We ran r2SCAN+rVV10 on YBF [R3̄m] and found that its formation energy per atom is -2.24 eV atom⁻¹. When InMgCl₃ [Pm3̄m] is calculated with r2SCAN+rVV10, the formation energy per atom is -1.72 eV atom⁻¹. We ran PBEsol on Nb₂BAs [P6₃/mmc] and found that its formation energy per atom is -0.76 eV atom⁻¹. When NpNa₃K₂O₆ [C2/m] is calculated with r2SCAN, the formation energy per atom is -2.20 eV atom⁻¹. We ran HSE06 on CuSrAs [P6₃/mmc] and found that its formation energy per atom is -0.94 eV atom⁻¹. We ran r2SCAN+rVV10 on In₂ZnS₄ [P3m1] and found that its formation energy per atom is -0.76 eV atom⁻¹. When PbTl₅HgTb [Immm] is calculated with PBEsol, the formation energy per atom is -0.13 eV atom⁻¹. We ran r2SCAN+rVV10 on GeSbAsO₆ [P312] and found that its formation energy per atom is -1.52 eV atom⁻¹.